ordered SrZr₀.₅Ti₀.₅O₃ (C2/m, monoclinic) was studied in DFT-r2SCAN, where its static dielectric constant ε0 equals 74.3.
LaBiCu2O2Te2 (P4mm) (on the lattice of LaYCu2O2Te2) was studied in DFT-HSE06, where its frequency of the lowest Γ-point optical mode (negative values denote imaginary frequencies) equals 26.76 cm^-1.
Au₂SnInSb (P3m1, trigonal) was studied in DFT-PBEsol, where its intrinsic resistivity at 300 K equals 24.0 μΩ·cm.
Within BEEF-vdW, Sr2SeH2 (P-3m1) is found to have an electron band mass of 0.60 m_0.
Within MS-PBEl, ZrNbAs (P4/nmm) (remark: doubtful: it includes the strain energy of another functional's geometry) is found to have a ΔHf of -0.89 eV per atom.
Cu₂ZnAl₂Se₅ (Cm, monoclinic) was studied in optPBE-vdW, where its cell volume per atom equals 22.9 Å³ per atom.
In₂Ga₂NSb₃ (P3m1, trigonal) was studied in MS-B86bl (remark: doubtful: it includes the strain energy of another functional's geometry), where its ΔHf equals 0.29 eV per atom.
ordered In₀.₈Al₀.₂P₀.₆As₀.₄ (R3m, rhombohedral) was studied in SCAN+rVV10, where its calculated minimum direct band gap equals 0.674 eV.
Li₂GeSe₃ (Imm2, orthorhombic) was studied in rev-vdW-DF2 (remark: without LO-TO splitting), where its highest Γ-point phonon frequency equals 368 cm^-1.
Within GAM, ordered Mg₀.₅Hg₀.₅Se (R3m, rhombohedral) is found to have a ΔHf of -0.43 eV per atom.
RbAgZnS₂ (C2/c, monoclinic) was studied in PET-OMat-S+D3(BJ) (machine-learned potential), where its frequency of the lowest Γ-point optical mode (negative values denote imaginary frequencies) equals 37.04 cm^-1.
Within DFT-PBEsol, SnCd₃SSe₃ (R3m, rhombohedral) (under an applied pressure of 1 GPa) (remark: without LO-TO splitting) is found to have a highest Γ-point phonon frequency of 218 cm^-1.
Within DFT-r2SCAN, MoAlC (P4/nmm) (on the lattice of NbAlC) is found to have a ρλ along the c-axis of 35.05 10⁻¹⁶ Ω m².
Sc₆In₃PN₂ (C2/m, monoclinic) was studied in DFT-PBEsol, where its cell volume per atom equals 18.2 Å³ per atom.
Within PET-MAD-S 1.6 (machine-learned potential), CaLa₂SiN (P4/mmm, tetragonal) is found to have a Hill-averaged shear modulus GH of 46.07 GPa, a Hill Young's modulus EH of 114.1 GPa, an elastic stiffness coefficient c11 of 145.3 GPa, an elastic stiffness coefficient c12 of 40.86 GPa, an elastic stiffness coefficient c13 of 38.80 GPa and an elastic stiffness coefficient c33 of 129.1 GPa.
Within DFT-r2SCAN, VAl (P21/m) is found to have a cell volume per atom of 14.1 Å³ per atom.
YOBr (P4/nmm, tetragonal) (keeping the LaOBr lattice) was studied in DFT-r2SCAN, where its mean nearest-neighbour distance equals 2.629 Å and its mean distance between the yttrium site and the 4 closest atoms equals 2.292 Å.
CuInAu₂Sn₂ (R3m, rhombohedral) was studied in DFT-r2SCAN, where its calculated VBM–CBM gap equals 0.00 eV.
Within SevenNet-0 (machine-learned potential), CsTlO2 (R-3m) (-0.75% biaxial strain in the (0001) plane) is found to have a total energy per atom referenced to zero strain of 0.894 meV atom⁻¹ and a mean in-plane stress (negative in compression) of -1.008 GPa.
Within PET-MAD-S 1.6 (machine-learned potential), CdAsP (I2₁2₁2₁, orthorhombic) is found to have an alloy formation enthalpy from the I4122 parent compounds CdAs₂ and CdP₂ of 19.98 meV atom⁻¹.
LuPb (Cmcm, orthorhombic) was studied in DFT (LDA), where its D(E) averaged from about 0.2 eV below to about 0.2 eV above EF equals 0.536 states/eV per atom and its average Fermi velocity equals 5.023 10⁵ m/s.
SnGe₂N₄ (Imma, orthorhombic) ((010) in-plane biaxial strain of +1.5%) was studied in DFT-HSE06, where its calculated VBM–CBM gap equals 1.93 eV.
Within PET-OMAD-S (machine-learned potential), SnSi₅ (Imm2, orthorhombic) is found to have a cell volume per atom of 22.0 Å³ per atom.
HgScAu₂Si₂ (P6̄m2, hexagonal) ((0001) in-plane biaxial strain of +4.5%) was studied in DFT (LDA), where its D(E) averaged from about 0.2 eV below to about 0.2 eV above EF equals 0.300 states/eV per atom, its total energy per atom referenced to zero strain equals 39.75 meV atom⁻¹ and its mean in-plane stress (negative in compression) equals 7.470 GPa.
Within DFT-HSE06, Ti2PdAgAl2 (P-6m2) (remark: doubtful: it includes the strain energy of another functional's geometry) is found to have a ΔHf of -0.44 eV per atom.
Na2MoO2Te2 (C2/c) was studied in DFT-PBEsol, where its first-shell ⟨d⟩ at the Te site equals 2.569 Å.
Ba2FeTaO6 (Fm-3m) was studied in DFT-PBEsol (remark: not the ground state; without LO-TO splitting), where its highest Γ-point phonon frequency equals 777 cm^-1.
Ba₂IrZnO₆ (Fm3̄m, cubic) (under an applied pressure of 3 GPa) was studied in MS-B86bl (remark: not the ground state), where its largest local spin magnetic moment μ_spin equals 1.482 μB.
ordered Ta₀.₅Nb₁.₅Se (P4mm, tetragonal) ((001) in-plane biaxial strain of +1.5%) was studied in LDA (VWN), where its D(E) averaged from about 0.2 eV below to about 0.2 eV above EF equals 0.592 states/eV per atom.
Within rVV10, 3R-NbSe₂ (R3m, rhombohedral) (remark: without LO-TO splitting) is found to have a highest Γ-point phonon frequency of 266 cm^-1.
Within PBEsol+SOC, LaIn₂NC₂ (P3̄m1, trigonal) is found to have a D(E) averaged from about 0.2 eV below to about 0.2 eV above EF of 0.780 states/eV per atom.
La₂CoSn (R3m, rhombohedral) was studied in DFT-PBEsol (remark: doubtful: the average over energy may be far from the value at the Fermi level itself, and can even change the other way), where its D(E) averaged from about 0.2 eV below to about 0.2 eV above EF equals 0.896 states/eV per atom.